First-principles data

Calculations on Nd₄TiSn₃O₁₄ [R3̄m] with r²SCAN yield a volume of 13.3 Å³ per atom.